Computed values

a-Si-N-O (40 at.% N and 20 at.% O, balance Si), silver interstitial / HSE06 hybrid DFT (remark: this method failed its lab check in oxides; a learned potential made the glass; often metastable; the carrier often lies away from the defect) / site-to-site standard deviation of the ε(+2/+1) transition level relative to the valence band maximum 0.44 eV